Hf2Co2In, thin film exposing the (100) face, about 7 Å thick (on the ordered crystal's own axes), with Mn for the outermost Co by r2SCAN → calculated band gap 0.00 eV